Calculated properties

At the DFT-r2SCAN level, Ag₃CaZn₂ in P6₃/mmc, no. 194 shows an unsigned quadrupole coupling constant (QCC) of Zn of 12.5 MHz and a max. NQR freq. (Zn) of 3.74 MHz.
At the DFT-r2SCAN level, Ag₂La₂Zn₁₅ in R-3m, no. 166 shows a real part ε1 of the complex permittivity for 633 nm light of -7.9 and an Im(ε) at 633 nm of 26.
According to DFT-r2SCAN, AsO₆TeTl in P312, no. 149 has an electron band mass of 0.41 m₀.
At the DFT-r2SCAN level, AgNi₅Sc₆ in Cmmm, no. 65 shows a mean Bader effective charge QB of Sc of 1.49 e, a mean Bader effective charge QB of Ni of -1.51 e and a mean Bader effective charge QB of Ag of -1.40 e.
At the DFT-r2SCAN level, Pt₂RhW in Pmmn, no. 59 shows a mean Bader effective charge QB of W of 1.33 e, a mean Bader effective charge QB of Rh of -0.20 e and a mean Bader effective charge QB of Pt of -0.56 e.
At the DFT-r2SCAN level, CaGa₂In₄ in P4/nbm, no. 125 shows a real part ε1 of the complex permittivity for 633 nm light of -3.8 and an Im(ε) at 633 nm of 38.
According to DFT-r2SCAN, BaINiO₆ in P312, no. 149 has a ΔHf of -1.30 eV atom⁻¹.
According to DFT-r2SCAN, NbSe₄ in P4/mcc, no. 124 has a maximum ρλ over the transport axes of 61.5 ×10⁻¹⁶ Ω m².